Calculated properties

[r2SCAN with HSE06 band edges] C49-TiSi2 in contact with InAlAs2 (110) (remark: this method failed a lab check: a barrier's change between two contacts on one III–V crystal; this method failed a lab check: a barrier's change between two nitrides or other such compounds on Si or Ge): n-type Schottky barrier = 0.68 eV, p-type Schottky barrier = 0.68 eV